First-principles data

[transition-state theory on HSE06-D3(BJ)//r2SCAN+rVV10] Cu2O(100) surface bearing 5.6 bridging OH groups per nm², representing the native oxide of copper, H2 adsorbed on a full inhibitor layer of bis(dimethylamino)dimethylsilane (bound by SiMe2(NMe2)2 + H* → SiC4H12N* + C2H7N; 1.4 per nm²), cell footprint 1.43 nm², gas pressure set to 10 Pa (remark: r2SCAN+rVV10 missed its lab check on layers' densities and losses): log10(equilibrium coverage) of the molecularly adsorbed species at 250 °C, as a fraction of sites and with reactions neglected = -8.6
[transition-state theory on rev-vdW-DF2//r2SCAN+rVV10] clean Mo(110), tricarbonyl(cycloheptatriene)molybdenum adsorbed, cell footprint 1.12 nm², gas pressure set to 10 Pa (remark: this method missed its lab check on desorption; the adsorbed molecule has a nearly broken bond): log10(equilibrium coverage) of the molecularly adsorbed species at 250 °C, as a fraction of sites and with reactions neglected = 0.0
[transition-state theory on optB88-vdW//r2SCAN+rVV10] amorphous HfO2 surface with an OH density of 6.7 nm⁻², tricarbonyl(trimethylenemethane)ruthenium adsorbed on a full inhibitor layer of aniline (bound by aniline + OH* → C6H6N* + H2O; 4.2 per nm²), cell footprint 1.19 nm², gas pressure set to 10 Pa (remark: not checked against measurements; one patch of a glass that a learned potential made; with estimated vibrations): log10(equilibrium coverage) of the molecularly adsorbed species at 250 °C, as a fraction of sites and with reactions neglected = -8.4
[transition-state theory on optB88-vdW//r2SCAN+rVV10] clean W(110), Mo(CO)6 adsorbed on a full inhibitor layer of methanesulfonic acid (bound by MeSO3H → CH3SO3* + ½ H2; 6.1 per nm²), less one molecule per cell,, cell footprint 1.48 nm², gas pressure set to 10 Pa (remark: not checked against measurements; the reference layer relaxed to a lower form; with estimated vibrations): log10(equilibrium coverage) of the molecularly adsorbed species at 250 °C, as a fraction of sites and with reactions neglected = -8.2
[transition-state theory on r2SCAN+rVV10] bare Ru(0001), HfCl4 adsorbed on a full inhibitor layer of diethyl sulfide (bound by Et2S → C2H5S* + C2H5*; 2.5 per nm²), less one molecule per cell,, 1.57 nm² cell, gas at 10 Pa (remark: not checked against measurements; with estimated vibrations): log10(equilibrium coverage) of the molecularly adsorbed species at 250 °C, as a fraction of sites and with reactions neglected = 0.0
[transition-state theory on rev-vdW-DF2//r2SCAN+rVV10] a-Si3N4 with 4.3 NH2/nm² and 4.3 NH/nm², (diethylamino)trimethylsilane adsorbed, cell footprint 1.16 nm², gas pressure set to 10 Pa (remark: not checked against measurements; one patch of a glass that a learned potential made; the slab has a lower form): log10(equilibrium coverage) of the molecularly adsorbed species at 250 °C, as a fraction of sites and with reactions neglected = -8.0
[transition-state theory on HSE06-D3(BJ)//r2SCAN+rVV10] amorphous MoO3 slab with a surface OH density of 4.1 per nm², modeling the native oxide on molybdenum, HfCl4 adsorbed on a full inhibitor layer of acetic acid (bound by AcOH + OH* → C2H3O2* + H2O; 4.1 per nm²), cell footprint 1.46 nm², gas pressure set to 10 Pa (remark: not checked against measurements; a structure isn't fully relaxed; one patch of a glass that a learned potential made; the reference layer relaxed to a lower form; with estimated vibrations): log10(equilibrium coverage) of the molecularly adsorbed species at 250 °C, as a fraction of sites and with reactions neglected = -3.6
[transition-state theory on r2SCAN+rVV10] clean Cu(111), tetrakis(tert-butoxo)hafnium adsorbed on a full inhibitor layer of acetic acid (bound by AcOH → C2H3O2* + ½ H2; 6.7 per nm²), cell footprint 1.48 nm², gas pressure set to 10 Pa (remark: not checked against measurements; with estimated vibrations): log10(equilibrium coverage) of the molecularly adsorbed species at 250 °C, as a fraction of sites and with reactions neglected = -11.3